First-principles data

Pb8ThTi7O32 (space group Fmm2) by HSE → volume 12 Å³/atom
D03 Fe3Co (space group Fm-3m), dilute Li dopant by r²SCAN → heat of solution of Li 0.67 eV, heat of solution of Li at saturation 0.67 eV, change of volume by one atom of Li 0.0 Å³
BaZnOTe (space group Cmcm) by r2SCAN+rVV10 → net magnetic moment 0.0 μB/atom
β-TiCu4 by r²SCAN → volume 12 Å³/atom
CuAlP2S6 (space group R3) by the RPA on parting layers (on PBEsol's orbitals, with r2SCAN+rVV10's spacing and relaxation) → exfoliation energy by the RPA 15.6 meV/Å²
CsUVO6 (space group P21/c) by r2SCAN+rVV10 → computed band gap 2.4 eV
Rh3BiH(111) surface (space group Pm-3m) by BEEF-vdW, on RPBE's structures → adsorption energy of H by BEEF-vdW -0.57 eV, adsorption energy of OOH by BEEF-vdW 3.00 eV, adsorption energy of H less that of OOH by BEEF-vdW -3.57 eV
AgZnInTe3 (space group Cm) by r2SCAN+rVV10 → binding energy of a hydrogen-like donor 8.2 meV, orbital radius of a hydrogen-like donor 75.0 Å, static permittivity that screens a point charge 11.6
YBiO3 (space group R3c), lithium interstitial by r2SCAN, against HSE06's band edges → defect's donor level, below the conduction-band bottom 1.10 eV, defect's acceptor level, above the valence-band top 3.21 eV, defect's deepest level, from the nearer band edge 1.10 eV
ilmenite-type CuVO3 (space group R-3) by r2SCAN+rVV10 → shear modulus 44 GPa, Young's modulus 122 GPa
Ba2TaS4 (space group I4/mmm) by r2SCAN+rVV10 → largest atomic moment 0.26 μB, magnetisation 0.00 T, size of the spin polarisation at Fermi level 0.00 %, lead of parallel spins over the best other order -23 meV per magnetic atom
SrRuGe (space group P4/nmm) by r²SCAN → formation energy -0.5 eV/atom
Cd2PCl2 (space group P21/c) by HSE → computed least direct gap 2.44 eV
Rh2InSi (space group Pmmn) by r2SCAN+rVV10 → formation energy -0.7 eV/atom
Y7GaNb8O32 (space group P1) by r2SCANh → formation energy -3.3 eV/atom
Zr10AlSb6O (space group P-31m) by r²SCAN → formation energy -0.9 eV/atom